Calculated properties

4H-carborundum, defect pair of antisite C on the Si sublattice and an O-for-C substitution, 4H structure, charge state 0, at the silicon site coordinated by 4 C at 1.88 to 1.89 Å and the carbon site coordinated by 4 Si at 1.88 to 1.90 Å by r²SCAN (remark: such values missed their lab check; the frozen core may make Si's shifts 10 to 20% too large) -> Si 2p binding-energy shift from the defect-free crystal in the initial-state approximation (average of 3 atoms 2.6 Å from the defect center) 0.94 eV, Si 2p binding-energy shift from the defect-free crystal in the initial-state approximation (average of 3 atoms 3.7 Å from the defect center) -0.30 eV
tetragonal P42/nmc Hf0.5Zr0.5O2 with Ta substituting 6.25% of the cation sites and N substituting 3.12% of the anion sites, fully relaxed, single Hf15Zr15Ta2O62N2 SQS by r²SCAN+rVV10 (remark: this method missed its lab check) -> relative energy with respect to the ferroelectric Pca2_1 phase 51.4 meV per formula unit